Simulation summary

We ran r²SCAN on interstitial H in amorphous InGaZnO4 of low density (5.24 g/cm³) (charge -1, with H bonded to Zn at 1.79 Å, In at 1.86 Å, and 2.60 Å from the nearest O) (remark: a learned potential made the glass; this method's wavenumbers just missed their lab check) and found that its wavenumber of the stiffest harmonic H mode is 1457 cm⁻¹ and its Bader charge of H is -0.46 e. We ran r²SCAN on interstitial hydrogen in amorphous indium gallium zinc oxide (In:Ga:Zn = 3:1:1) (Ga–H–Ga bridge in charge state -1, bonds of 1.56 and 2.12 Å, min. H···O separation 2.34 Å) (remark: a learned potential made the glass; this method's wavenumbers just missed their lab check) and found that its wavenumber of the stiffest harmonic H mode is 1894 cm⁻¹ and its Bader charge of H is -0.41 e. When interstitial hydrogen in amorphous indium gallium zinc oxide (In:Ga:Zn = 1:1:2) (q = -1, d(H–Zn) = 1.71 Å, d(H–Ga) = 1.74 Å, d_min(H···O) = 2.51 Å) is calculated with r²SCAN (remark: a learned potential made the glass; this method's wavenumbers just missed their lab check), the wavenumber of the stiffest harmonic H mode is 1378 cm⁻¹ and the Bader charge of H is -0.45 e. We ran r²SCAN on interstitial H in amorphous Ga-Zn oxide (Ga:Zn = 2:1) (charge -1, with H bonded to Ga at 1.55 Å, and 2.54 Å from the nearest O) (remark: a learned potential made the glass; this method's wavenumbers just missed their lab check) and found that its wavenumber of the stiffest harmonic H mode is 1941 cm⁻¹ and its Bader charge of H is -0.40 e.